At the DD-PBE0 on HSE06 geometries level, C_B in hexagonal boron nitride (at the measured lattice, charge 0, spin 1/2, about C3v symmetry, nucleus: B with 3 N at 1.44 Å, 4.34 Å from the atom with the most spin, mean of 3 alike) shows an isotropic ¹¹B hyperfine coupling a of -0.02 MHz, an axial ¹¹B hyperfine coupling b (A∥ = a + 2b) of -0.38 MHz, a quadrupole coupling eQVzz/h of ¹¹B of 3.70 MHz and a net spin on the atom (in its Voronoi cell) of 0.006 electrons.
According to r2SCAN molecular dynamics, one impact of a neutral 25 eV Ne atom on pristine Cu(111) (normal impact on a slab at 0 K, aimed 0.1 Å away from the topmost Cu, with a top Cu atom 0.10 Å off the incident axis and another Cu, 2.1 Å deep, 1.36 Å off it, signed depth from the topmost host atom, negative outward) (remark: the pseudopotentials make the closest collision's repulsion too low; one trajectory, not a mean) has a depth of the projectile (at 0.8 fs) of -3.47 Å, a depth of the projectile (at 5 fs) of -2.82 Å, a depth of the projectile (at 9.3 fs) of -2.17 Å, a depth of the projectile (at 13.6 fs) of -1.52 Å, a depth of the projectile (at 18.5 fs) of -1.04 Å and a depth of the projectile (at 23 fs) of -1.20 Å.
At the ωB97M-V//r2SCAN+rVV10 level, the reaction O-H* + Ru(EtCp)2 → O-Ru(EtCp)* + EtCpH (Ru(EtCp)2 = bis(ethylcyclopentadienyl)ruthenium) at a full inhibitor layer of butanethiol (bound by BuSH + OH* → C4H9S* + H2O; 3.3 per nm²) on amorphous HfO2 with 6.7 OH per 100 Å² of surface (1.19 nm² periodic slab model) (remark: not checked against measurements; one patch of a glass that a learned potential made; the separated products may be too high) shows a reaction energy (from the separated reactants to the separated products) of 1.05 eV.
According to HSE06, Cd_Mg in rocksalt magnesium monoxide (charge-state-specific ground-state geometry) (remark: the supercell may bias an open shell's anisotropy; not checked against measurements) has a slope of the formation energy with tensile biaxial strain in the (001) plane (charge +1, Fermi level at the valence band top, minimum over orientations) of -141 meV/%, a slope of the formation energy with tensile biaxial strain in the (001) plane (charge +1, Fermi level at the valence band top, maximum over orientations) of -77 meV/%, a slope of the formation energy with tensile strain under uniaxial stress along [110] (charge +1, Fermi level at the valence band top, minimum over orientations) of -67 meV/% and a slope of the formation energy with tensile strain under uniaxial stress along [110] (charge +1, Fermi level at the valence band top, maximum over orientations) of -37 meV/%.
At the ωB97M-V//ωB97X-D3(BJ) level, the gas-phase dissociation C2F5CH=CH2⁺ → CH2CHCF2⁺ + CF3 (parent molecule: 3,3,4,4,4-pentafluoro-1-butene) (remark: not checked against measurements) shows a dissociation energy at 0 K of 0.43 eV.
According to rev-vdW-DF2//r2SCAN+rVV10, the removal of one surface atom as SiBr(g) on Br-covered Si(100) at 3.4 Br atoms/nm², starting from the clean p(2×2) buckled-dimer surface (in-plane supercell area: 1.18 nm2) (remark: not checked against measurements; an upper bound) has a removal energy (at the easiest site found, with any ligands taken from the surface) of 5.58 eV.
At the r2SCAN + defect scattering theory level, Lu_i in Al3Lu (Pm-3m) (with one Al atom displaced off-site) (remark: not checked against measurements; less reliable, as a host atom has left its site; another form may be the real one) shows a residual resistivity in the dilute limit of 28.8 μΩ cm per at.%.
According to scalar-relativistic CCSD(T), the Li + Os system (two neutral atoms in free space) (pair energy minus the sum of the isolated-atom energies, lowest state found) (remark: not checked against measurements) has an interaction energy (0.4 Å apart) of 709.2 eV, an interaction energy (0.45 Å apart) of 507.3 eV, an interaction energy (0.5 Å apart) of 369.6 eV and an interaction energy (0.6 Å apart) of 206.3 eV.
At the optB88-vdW//rev-vdW-DF2 level, the reaction Ir(CH2CHCH2)3(g) + AlCl3(g) + 3 H2(g) → IrAl(s) + 9/2 C2H4(g) + 3 HCl(g) (remark: this method missed its lab check, putting depositions too far uphill) shows an electronic reaction energy of 1.12 eV, a reaction free energy with each gas at 1 bar (200 °C) of -0.95 eV, a reaction free energy with each gas at 1 bar (300 °C) of -1.39 eV and a reaction free energy with each gas at 1 bar (400 °C) of -1.83 eV.
At the r2SCAN level, an O atom (bonded to 2 In, 1 Ga and 1 Zn; to 1 In, 1 Ga and 1 Zn without the defect; 2.85 Å from the defect) at interstitial H (charge -1; as H on metal; nearest metals In at 1.8 Å, Ga at 2.3 Å, Ga at 2.7 Å, Zn at 2.8 Å and Zn at 3.0 Å) in amorphous In-Ga-Zn oxide (In:Ga:Zn = 4:2:3) (remark: not checked against measurements; a learned potential made the glass; usually not the lowest form at this charge; without the cell's charged background, about 0.2 eV higher per unit of positive charge; with the core hole its sign may differ) shows an initial-state O 1s binding-energy shift (relative to its element's mean in the defect-free film) of -0.54 eV and an initial-state O 1s binding-energy shift (relative to the same atom without the defect) of -0.27 eV.
According to ωB97M-V with measured sublimation enthalpies and rev-vdW-DF2's formation energy of the solid, the reaction 7/3 AlH3(N(CH3)3)(g) + 1/3 [CuI]3(g) → CuAl2(s) + 1/3 AlI3(g) + 7/3 N(CH3)3(g) + 7/2 H2(g) (remark: this method missed its lab check) has a reaction enthalpy at 298 K of -0.72 eV.
At the r2SCAN+rVV10 on rev-vdW-DF2 geometries level, one tungsten atom on an unsupported 1H-phase NbS2 monolayer with one sulfur vacancy on the upper side (remark: not checked against measurements; noisy, as this method makes the sheet falsely magnetic; a lower state that displaces an atom of the sheet isn't counted) shows a barrier to pass through the sheet from its deepest site of 1.57 eV.